Relaxed structures from a DFT study of an O vacancy near the interface of amorphous SiO2 on rutile SnO2(101)

They can include metastable forms and reference structures, such as a clean host or a free molecule. Learned potentials proposed many of the starting structures, and made any amorphous part.

A reaction's end (O179Si40Sn50), relaxed in HSE06:
269
Lattice="12.4198 0 0 1.6496 10.9909 0 0 0 26.076" pbc="T T T"
O 2.285 5.233 0.044
O 4.998 1.389 0.279
O 7.276 2.294 0.286
O 8.551 7.922 0.363
O 5.993 6.473 0.476
O 2.179 0.19 0.599
O 10.806 8.778 0.736
Sn 0.302 1.298 0.767
O 13.873 10.304 0.849
Sn 1.153 6.425 1.079
Sn 6.634 8.185 1.19
Sn 6.734 0.473 1.281
Sn 3.236 1.734 1.337
Sn 8.504 3.699 1.328
Sn 5.08 5.016 1.326
Sn 10.139 6.877 1.267
Sn 3.233 9.378 1.26
Sn 11.962 10.353 1.353
O 10.89 1.24 1.877
O 3.821 3.508 2.085
O 8.962 5.51 2.108
O 11.862 6.303 2.059
O 2.014 7.883 2.06
O 4.83 8.55 2.127
O 7.274 9.985 2.109
O 6.675 4.105 2.154
O 10.127 10.844 2.173
O 1.308 1.977 2.331
O 1.574 5.185 2.943
O 6.207 1.366 3.047
O 8.67 2.724 3.038
O 3.483 0.748 3.119
O 11.383 3.637 3.073
O 4.382 5.825 3.051
O 6.906 7.32 3.103
O 9.692 7.896 3.068
O 12.188 9.438 3.129
O 2.725 10.12 3.199
Sn 10.502 2.057 3.811
Sn 6.83 3.136 3.946
Sn 3.206 4.33 3.872
Sn 12.173 5.263 3.853
Sn 5.049 7.592 3.926
Sn 1.516 8.661 3.931
Sn 10.311 9.72 3.923
Sn 6.772 10.831 3.937
Sn 1.615 0.943 4.018
Sn 8.566 6.46 3.961
O 9.316 0.536 4.71
O 12.108 1.163 4.741
O 4.949 3.441 4.717
O 10.284 5.649 4.727
O 12.765 7.133 4.685
O 3.172 7.789 4.739
O 2.163 2.792 4.777
O 7.445 4.938 4.76
O 5.607 9.374 4.784
O 8.46 9.985 4.754
O 4.623 0.697 5.748
O 7.068 2.221 5.738
O 9.911 2.853 5.678
O 12.403 4.426 5.722
O 2.791 5.123 5.724
O 5.268 6.644 5.733
O 10.569 8.808 5.745
O 1.8 0.068 5.831
O 8.093 7.287 5.779
O 13.428 9.465 5.755
Sn 8.79 1.365 6.519
Sn 10.511 4.624 6.473
Sn 12.283 7.947 6.5
Sn 12.32 0.288 6.595
Sn 5.179 2.52 6.554
Sn 1.656 3.627 6.586
Sn 6.931 5.784 6.574
Sn 3.399 6.904 6.572
Sn 8.711 9.067 6.598
Sn 5.139 10.199 6.626
O 11.155 6.42 7.303
O 10.443 0.491 7.397
O 0.497 2.096 7.398
O 3.33 2.781 7.424
O 5.78 4.308 7.4
O 8.661 4.966 7.356
O 1.52 7.137 7.398
O 3.964 8.699 7.411
O 6.846 9.345 7.415
O 9.291 10.87 7.374
O 5.43 1.555 8.341
O 10.755 3.76 8.323
O 2.954 0.041 8.413
O 8.304 2.195 8.36
O 1.141 4.452 8.39
O 3.615 5.98 8.381
O 6.457 6.653 8.362
O 11.774 8.739 8.374
O 1.773 10.361 8.433
O 8.986 8.165 8.452
Sn 8.905 4.028 9.136
Sn 10.682 7.171 9.066
Sn 7.115 0.71 9.185
Sn 3.595 1.859 9.242
Sn 12.448 2.904 9.213
Sn 5.299 5.195 9.235
Sn 1.768 6.253 9.245
Sn 7.035 8.437 9.238
Sn 12.305 10.553 9.228
Sn 3.466 9.521 9.266
O 11.25 1.361 10.048
O 7.054 4.38 9.959
O 5.151 8.689 10.034
O 1.725 2.12 10.1
O 4.298 3.623 10.132
O 9.546 5.868 10.059
O 2.285 8.056 10.109
O 7.708 10.197 10.068
O 10.434 10.745 10.064
O 12.311 6.536 10.169
O 3.776 0.784 10.928
O 6.518 1.63 10.894
O 9.085 3.129 10.932
O 11.818 3.787 10.893
O 2.05 5.191 10.944
O 4.775 6.076 10.995
O 7.302 7.471 10.974
O 12.469 9.545 11.057
O 2.907 10.36 11.112
Sn 7.182 3.35 11.678
Sn 10.675 2.251 11.788
Sn 9.079 6.875 11.82
Sn 5.423 0.047 11.893
Sn 1.992 1.091 11.898
Sn 3.748 4.524 11.941
Sn 12.665 5.383 11.904
Sn 5.436 7.862 11.934
Sn 10.622 9.798 11.922
Sn 1.748 8.918 11.982
O 12.606 1.658 12.617
O 6.206 9.495 12.64
O 9.59 0.765 12.725
O 8 5.393 12.684
O 3.498 8.074 12.747
O 9.001 10.784 12.708
O 3.253 2.775 12.787
O 5.748 4.277 12.77
O 10.847 5.749 12.802
O 1.257 7.027 12.888
O 1.011 4.101 13.188
O 7.829 2.569 13.319
Si 8.125 1.028 13.536
O 5.274 1.24 13.475
O 10.95 3.241 13.499
Si 6.615 5.45 13.612
O 3.392 5.508 13.598
O 5.933 6.868 13.564
O 2.656 0.598 13.695
Si 12.525 2.906 13.739
Si 2.746 6.943 13.709
O 11.052 9.236 13.741
O 13.64 9.635 13.774
Si 3.818 1.7 13.963
Si 10.625 5.32 14.405
Si 12.328 9.493 14.709
O 9.446 4.419 15.018
O 10.215 6.802 14.98
O 7.924 0.795 15.094
O 6.905 5.017 15.126
O 12.06 5.007 15.138
O 0.416 2.333 15.178
O 2.763 7.468 15.223
O 3.906 2.2 15.498
O 12.158 10.76 15.715
O 12.235 8.262 15.796
Si 8.186 4.548 16.004
Si 10.953 7.417 16.282
Si 7.576 1.501 16.518
O 7.897 3.083 16.598
Si 12.466 2.291 16.738
Si 12.562 5.203 16.688
Si 2.757 6.946 16.753
O 6.015 1.282 16.898
O 1.558 5.893 16.868
Si 4.637 2.149 16.95
O 10.968 1.842 17.104
O 8.501 5.645 17.144
O 4.052 6.056 17.104
Si 10.19 0.422 17.159
O 9.802 8.063 17.203
O 1.105 1.239 17.291
O 5.086 3.655 17.336
O 11.475 6.226 17.279
O 12.628 3.764 17.385
O 8.626 0.722 17.472
O 2.643 8.21 17.774
Si 8.859 6.985 17.984
O 3.603 1.551 18.059
Si 4.734 5.009 18.116
O 7.541 7.84 18.285
O 12.385 10.535 18.407
Si 2.118 1.068 18.514
O 5.082 8.313 18.536
O 5.987 5.796 18.775
Si 3.633 8.892 18.881
O 3.738 10.49 18.861
Si 6.241 7.372 19.084
O 3.813 4.554 19.364
O 9.481 6.529 19.391
O 1.507 1.965 19.734
Si 12.443 10.581 20.016
O 3.238 8.474 20.386
O 12.09 0.406 20.533
O 9.493 0.343 20.622
O 12.523 9.082 20.577
O 6.406 7.588 20.672
Si 0.393 1.79 20.912
Si 9.776 6.339 20.946
Si 3.881 4.595 20.967
O 11.703 2.958 21.218
O 9.805 4.775 21.284
O 1.388 6.92 21.329
O 11.215 6.928 21.304
O 3.914 6.128 21.438
O 7.953 9.6 21.424
O 2.533 3.871 21.46
Si 2.924 7.391 21.536
Si 12.496 7.821 21.568
O 5.763 1.258 21.669
O 5.135 3.802 21.664
Si 7.429 8.096 21.8
O 8.668 7.074 21.86
Si 9.313 0.859 22.144
Si 10.465 3.573 22.101
O 9.294 2.463 22.237
O 1.232 1.745 22.307
Si 8.065 10.921 22.347
Si 5.181 2.464 22.581
O 7.957 0.23 22.728
Si 2.278 2.901 22.713
O 10.633 0.395 22.96
O 3.06 8.001 23.004
O 3.676 2.216 23.148
O 12.498 8.312 23.11
O 6.688 8.168 23.239
O 10.853 4.099 23.604
O 4.682 9.872 23.727
O 7.194 10.656 23.68
O 1.71 3.904 23.843
O 6.108 2.48 23.931
O 2.111 10.283 23.892
Si 3.273 9.166 24.086
Si 6.191 9.458 24.115
Si 11.523 0.053 24.244
O 10.29 8.434 24.425
Si 11.94 8.404 24.604
O 11.782 1.379 25.125
O 12.187 10.006 25.104
Si 10.79 4.423 25.193
Si 1.476 4.009 25.41
Si 5.85 2.576 25.515
O 10.319 5.899 25.618
O 12.718 7.403 25.594
O 3.252 8.514 25.562
Si 9.54 9.025 25.723
O 6.273 9.271 25.688
O 9.048 10.525 25.739
O 5.107 3.956 25.75
O 12.325 4.235 25.782
O 1.894 2.584 26.049
O 9.777 3.412 25.983
